DFT results

an optimally tuned hybrid (PBE-based, with a spin-orbit correction) predicts that rhombohedral GaF3 has a calculated energy difference ΔEg between the smallest direct and fundamental band gaps using the optimally tuned (OT) hybrid of 0.05 eV.
r2SCAN meta-GGA predicts that CuZn16Sn8Si8P31 in P1 has a volumetric mass density of 4.06 g/cm3, an energy relative to competing phases of 42 meV per atom and an atomisation energy per atom of 3.35 eV atom⁻¹.
r2SCAN meta-GGA predicts that the sodium thorium sulfide NaTh2S3 in C2/m has a volumetric mass density of 6.96 g/cm3, an atomisation energy per atom of 5.57 eV atom⁻¹ and a D(EF) of 0.338 per eV per atom.
r2SCAN meta-GGA predicts that Sc3Nb2C4 in R-3m has a shear modulus G of 102 GPa and a Young modulus of 253 GPa.
r2SCANh gives the magnesium gold chloride MgAu2Cl4 in P2/m a calculated band gap of 3.89 eV.
RPBE predicts that ordered CuSe0.25S0.75 in P4mm (face: (0 0 1)) (remark: on (001)) has a potential of zero charge (RPBE) of 0.92 V and a Cdl (RPBE) of 13.8 μF/cm².
r2SCAN meta-GGA predicts that a (11-20) slab of lutetium silver scandium sulfide LuAg4Sc3S8 in P3m1 has a surface energy γ of 0.95 J/m2.
r2SCAN meta-GGA gives the scandium cobalt nickel silicide Sc2CoNi2Si in C2/m a volumetric mass density of 6.03 g/cm3, an energy relative to competing phases of 35 meV per atom, an atomisation energy per atom of 5.08 eV atom⁻¹ and a D(EF) of 0.62 per eV per atom.